Simulation summary

Calculations on an isolated [100] wire in vacuum, 0.65 nm in diameter, of TiAl3 (space group I4/mmm) (D022 structure, 8 atoms per repeat, as Al6Ti2, 300 K, current along the wire) with PBEsol on rescaled r2SCAN geometries (remark: not checked against measurements) yield a ballistic Landauer conductance at μ − EF = -0.2 eV of 2.84 G₀, a ballistic Landauer conductance at μ − EF = -0.1 eV of 2.79 G₀, a ballistic Landauer conductance at μ − EF = +0.1 eV of 2.49 G₀ and a ballistic Landauer conductance at μ − EF = +0.2 eV of 2.71 G₀.

Calculations on the F_{i}–N_{O} complex in alpha-quartz SiO2 (charge +1, spin 1/2, about C1 symmetry, nucleus: O with 2 Si at 1.58 to 1.64 Å, 2.63 Å from the atom with the most spin) with DD-PBE0 on HSE06 geometries yield a Fermi contact hyperfine coupling a_iso of ¹⁷O of -4.93 MHz, a ¹⁷O anisotropic HFCC A_aniso (A∥ = A_iso + 2A_aniso) of -3.19 MHz, a ¹⁷O NQCC of -5.00 MHz and a net unpaired spin inside the atomic Voronoi polyhedron of 0.015 electrons.

With hybrid DFT (HSE06), we obtain for the V_{Y}–V_{O} complex in C-type Y2O3 (charge-state-specific ground-state geometry) (remark: not checked against measurements) an ε(2−/3−) − Ev of 5.43 eV, a pressure derivative of the (-2/-3) level position above the valence-band maximum of 24 meV/GPa and a pressure derivative of the (-2/-3) level depth below the conduction-band minimum of 5 meV/GPa.

With B3LYP-D4/C-PCM, we obtain for the third transition state in the aqueous cleavage of the B-O bond of B(OH)2-OSi(OH)3 (a cluster model of borosilicate glass) by H3PO4 (2 further explicit waters, etchant at 1 mol/L, associative path; at this point: B-O breaks) a distance between the central B and the leaving O of 1.796 angstrom and an imag. freq. (abs. value) of 93 cm⁻¹.

With optB88-vdW on rev-vdW-DF2 geometries, we obtain for an ordered monolayer of the phosphonic acid C8H19O3P (R-PO(OH)2 → RPO3H* + ½ H2, R = octyl) on bare Cu(100) (4.51 molecules per nm², 2 per cell) (remark: this kind of calculation missed its lab check; such changes were mostly too negative; noisy by about 0.05 eV) a work function shift relative to the uncoated surface of -0.79 eV.

With harmonic transition-state theory on optB88-vdW//rev-vdW-DF2, we obtain for the reaction Mo(PhEt)2* + O* → Mo(cyclo[C(CHCH3)CHCHCHCHCH])(PhEt)* + OH* on Mo(111) (PhEt: ethylbenzene) (remark: the same calculation in rev-vdW-DF2 missed its lab check on barriers; a lower minimum lies just before the saddle) a log₁₀(k1/s⁻¹), forward step, per site with θ = 1 for each adsorbed reactant, T = 200 °C of 9.9, a log₁₀(k1/s⁻¹), forward step, per site with θ = 1 for each adsorbed reactant, T = 300 °C of 10.3 and a log₁₀(k1/s⁻¹), forward step, per site with θ = 1 for each adsorbed reactant, T = 400 °C of 10.5.

Calculations on (111) cleavage with Si replacing Pt atoms at the fracture plane in Pt (space group Fm-3m) (Si areal density 3.72 nm⁻², i.e. 1 per 4 in-plane primitive cells, uncharged cell, interlayer spacing 2.27 Å at the cut) with DFT (r2SCAN) (remark: a lower, probably false magnetic state was set aside) yield a rigid separation energy in the large-separation limit of 3.568 J/m2.

With PBEsol ΔSCF on r2SCAN+rVV10 geometries, we obtain for a C atom (in C14H17Ru; bonded to 2 H and C, and to Ir of the surface) of the adsorbed product of the step Ru(EtCp)2 → C14H17Ru* + H* (Ru(EtCp)2 dissociates at a C-H bond of an ethyl's CH3) on Ir(111)-(2×2) with 0.25 ML of O in fcc sites (adsorbed at a surface density of 0.98 × 10¹⁴ per cm²) (remark: its lab check passed, but had no case like this; the product may have lower forms) an EB(C 1s) (EF = 0, calibrated to one experimental line) of 282.95 eV.

Calculations on the reaction C3H7Cl2Si* + H2 → C3H8Cl2Si + H* at a full inhibitor layer of trichloro(propyl)silane (bound by Si(nPr)Cl3 + H* → SiC3H7Cl2* + HCl; 2.7 per nm²) on a-Al2O3 with a surface OH coverage of 7.2 per nm² (1.11 nm² periodic slab model) with optB88-vdW//r2SCAN+rVV10 (remark: r2SCAN+rVV10 missed its lab check on layers' densities and losses; a higher saddle may lie on the way; one patch of a glass that a learned potential made; other bonds change too; the slab has a lower form) yield a barrier height measured from the adsorbed state of 2.22 eV and a transition-state energy relative to the separated reactants of 2.05 eV.

With r2SCAN+rVV10, we obtain for the reaction HfCp(OMe)3 → C8H13HfO3* + H* (by C-H scission; HfCp(OMe)3 = (cyclopentadienyl)trimethoxohafnium) at a full inhibitor layer of butanethiol (bound by BuSH → C4H9S* + ½ H2; 5.7 per nm²) on bare Ru(0001) (1.57 nm² cell) (remark: not checked against measurements; from a constrained structure, not a true saddle; the inhibitors move aside, over an unknown barrier) a transition-state energy relative to the separated reactants of 3.53 eV, a barrier height measured from the adsorbed state of 4.08 eV and a change in transition-state energy on inhibition, inhibited minus uninhibited, most favourable site on each surface of 6.01 eV.

Calculations on InGaZnO4 (space group R3m) doped with 1.4×10²¹ cm⁻³ Si on 11.1% of the Ga sites (Ga and Zn on separate crystal planes, periodically arranged neutral dopants, cell fixed to the undoped r2SCAN one, spin-orbit interaction omitted) with LAK on r2SCAN geometries (remark: the same calculation in HSE06 missed its lab check) yield a Fermi level position above the VBM of 3.294 eV, an increase in the optical gap ΔEg,opt of 1.327 eV, an optical m* for n-type carriers of 0.470 m0 and a bare plasma frequency ωp of 2.00 eV.

Calculations on WSi2 (space group I4/mmm) (C11b crystal, compressed along [100], cell otherwise free to relax) with DFT (PBEsol) (remark: past the first instability in r2SCAN) yield a compressive Cauchy stress at a compressive strain of 12% of 49.1 GPa, a compressive Cauchy stress at a compressive strain of 13.6% of 52.8 GPa, a compressive Cauchy stress at a compressive strain of 14% of 52.8 GPa, a compressive Cauchy stress at a compressive strain of 14.2% of 52.7 GPa, a compressive Cauchy stress at a compressive strain of 14.5% of 51.1 GPa and a compressive Cauchy stress at a compressive strain of 15% of 19.4 GPa.

Calculations on the point defect Hf_{In} in ZnGaInO4 (space group P2/m) (Ga and Zn ordered in rows, charge +1, on the In site with 6 O at 2.17 to 2.23 Å, atom: Hf with 7 O at 2.07 to 2.33 Å, part of the defect) with r2SCAN ΔSCF (remark: such values missed their lab check, which had only other elements; the frozen core may make Hf's shifts 10 to 20% too large) yield a Hf 4f binding energy minus that of hafnium substituting for gallium in charge state +1 of 0.38 eV, an initial-state component of the Hf 4f XPS chemical shift, referenced to hafnium substituting for gallium in the +1 charge state of 0.46 eV and a final-state screening term in ΔEB(Hf 4f) relative to Hf_Ga(q = +1) of -0.08 eV.

Calculations on the loss of F⁻ from BiF4 on gas-phase electron attachment to leave neutral BiF3 with PBE0-D3(BJ)//ωB97X-D3(BJ) (remark: not checked against measurements) yield a 0 K thermochemical limit for the reaction of -2.17 eV.

Calculations on an O atom (bonded to 2 Ga and 1 Zn at 1.84 to 1.98 Å) in a-GaZnO (Ga:Zn = 1:1) (defect-free quenched configuration #1) with r2SCAN with semicore states (remark: such values missed their lab check; a learned potential made the glass) yield an oxygen-17 quadrupolar coupling C_Q of 5.74 MHz.

With r2SCAN+rVV10, we obtain for a substrate-free Hf0.5Zr0.5O2 film with a thickness of 8 cation layers, cut parallel to the (100) plane of the polar Pca21 crystal (clean slab, c as the polar axis, Hf layers alternating with Zr layers) (remark: not checked against measurements; the k-mesh can miss a band edge) an ionization energy (IE) of the surface toward which the polarization points of 7.29 eV, an IP (P⁻ surface) of 7.59 eV, a depth of the conduction band minimum below the vacuum level of the positive polar face of 3.50 eV, a depth of the conduction band minimum below the vacuum level of the negative polar face of 3.80 eV and a theoretical electronic band gap (counting any surface states) of 3.79 eV.